Calculated properties

Ta6O7 (Fm-3m) | DFT-r2SCAN | shear modulus 156 GPa | Young's modulus 392 GPa
Ge1 Os1 S1 (#31) | r2SCAN+rVV10 | shear modulus 132 GPa | Young's modulus 318 GPa
Cd2 Cs2 Te3 (#87) | r2SCAN+rVV10 | shear modulus 5 GPa | Young's modulus 15 GPa
Ag1 Cu3 P8 (#4) | DFT-PBEsol | shear modulus 50 GPa | Young's modulus 128 GPa